| Crystal | Space group | System | Theory | ⟨dNN⟩ [Å] | Slab thickness between the outermost nuclei [Å] | Shortest nearest-neighbor distance [Å] |
|---|---|---|---|---|---|---|
| hexagonal CaGaNi2 (10-10) | P63/mmc, #194 | 7.1 Å thick layer | r²SCAN | 2.449 | 5.681 | 2.325 |